Computed values

Q: What does DFT-LDA give for ordered AlP0.5As0.5 [#31] (remark: doubtful)?
A: The electron effective mass is 0.31 m₀.

Task: estimate the r2SCAN meta-GGA result for Mn5FeSn2 [#38] (external pressure of 10 GPa).
Answer: average DOS within approximately ±0.2 eV of the Fermi level 0.758 states/eV per atom, spin polarisation near the Fermi level 12.60 % and largest atomic spin magnetic moment 2.065 Bohr magnetons

Task: estimate the DFT (PBE) result for Hf5CN4 [#139] ([110] axis strained uniaxially by -1.5%).
Answer: average DOS within approximately ±0.2 eV of the Fermi level 0.282 states/eV per atom, strain-induced change in total energy 4.728 meV/atom and uniaxial normal stress (compression negative) -8.967 GPa

Task: estimate the r2SCAN meta-GGA result for SiC [#187].
Answer: E_f 1.12 eV atom⁻¹
Experiment gives SiC (cubic, beta, F-43m) a formation enthalpy of -65.3 kJ/mol (298.15 K).

Q: What does DFT (PBE) give for a nanosheet of ordered W0.5Mo0.5Te2 (ε_biax = -1.5% in plane) (remark: doubtful)?
A: The average DOS within approximately ±0.2 eV of the Fermi level is 0.208 states/eV per atom.

Q: What does r2SCAN meta-GGA give for W3ReFe8 [#156] (remark: doubtful: it includes the strain energy of another functional's geometry)?
A: The E_f is 0.17 eV atom⁻¹.

Task: estimate the DFT (PBE) result for SrAl2ZrO6 [#123].
Answer: calculated E_g 1.72 eV

Q: What does DFT (PBE) give for Nb2Cr2CN [P4mm] (+3% uniaxial strain along [100])?
A: The average DOS within approximately ±0.2 eV of the Fermi level is 0.457 states/eV per atom, the strain-induced change in total energy is 12.55 meV/atom and the uniaxial normal stress (compression negative) is 11.16 GPa.

Q: What does DFT (PBEsol) give for a nanosheet of VS2 (uniaxial strain of +3% in the sheet plane, transverse to the shortest primitive vector, no Poisson relaxation)?
A: The average nearest-neighbor distance ⟨d_NN⟩ is 2.341 Å, the vertical height h between the lowest and highest atoms is 2.940 Å, the shortest S nearest-neighbour distance is 2.341 Å and the d_max from S to its first coordination shell is 2.360 Å.

Task: estimate the DFT-LDA result for ordered InSe0.75S0.25 [#156] (remark: doubtful: the gap is so narrow that the bands may be inverted).
Answer: electron effective mass 0.07 m₀

Task: estimate the r2SCAN meta-GGA result for ZrTiO4 [P-4m2] (at 5 GPa) (remark: doubtful).
Answer: electron effective mass 1.12 m₀

Task: estimate the DFT (PBEsol) result for ordered InP0.75As0.25 [#160] (ε_biax = +2% in the (0001) plane, all other strains zero).
Answer: average nearest-neighbor distance ⟨d_NN⟩ 2.580 Å, shortest As nearest-neighbour distance 2.635 Å and d_max from As to its first coordination shell 2.653 Å

Q: What does DFT (PBEsol) give for WMo5 [P2/m]?
A: The average DOS within approximately ±0.2 eV of the Fermi level is 0.549 states/eV per atom.

Task: estimate the DFT-LDA result for TiSiC2 [#156] (ε_biax = +2% in the (0001) plane, all other strains zero) (remark: doubtful).
Answer: static dielectric constant κ 19.8

Q: What does DFT (PBE) give for Y6V4Rh13 [#229]?
A: The a-axis lattice constant is 9.370 Å.

Task: estimate the PBE+U result for La4AgMnO8 [Cmmm].
Answer: E_f -2.96 eV atom⁻¹

Task: estimate the HSE06 hybrid DFT result for In2AlN3 [#71].
Answer: calculated direct gap E_g,dir 2.374 eV

Q: What does SevenNet-l3i5 (machine-learned potential) give for Pb2TeSeO6 [#6]?
A: The mean atomic volume is 17.7 Å³ per atom.

Task: estimate the DFT (PBEsol) result for Ge3SiO8 [R-3] (-1.2% biaxial strain in the (0001) plane).
Answer: mean atomic volume 8.3 Å³ per atom

Q: What does SevenNet-0 (machine-learned potential) give for Fe2PtNi [#166]?
A: The Voigt–Reuss–Hill shear modulus is 39.21 GPa, the Young's modulus E in the Hill approximation is 110.2 GPa, the elastic tensor component C11 is 253.3 GPa, the elastic tensor component C12 is 155.0 GPa, the elastic tensor component C13 is 142.6 GPa and the elastic tensor component C33 is 383.5 GPa.

Task: estimate the TPSS result for MoP [#216] (remark: doubtful: it includes the strain energy of another functional's geometry).
Answer: energy relative to the WC-type phase 1002 meV/atom

Task: estimate the HSE06@PBE result for SrAl6HfO12 [#5].
Answer: calculated direct gap E_g,dir 5.256 eV

Task: estimate the rev-vdW-DF2 result for CoNi3Si8 [P4/mmm].
Answer: average DOS within approximately ±0.4 eV of the Fermi level 0.185 states/eV per atom

Task: estimate the r2SCAN meta-GGA result for Au2Cu2In3Sn [#25] ((010) plane strained biaxially by -1%).
Answer: d_max from Cu to its first coordination shell 3.021 Å and out-of-plane strain ε_⊥ for the (010) orientation 1.541 %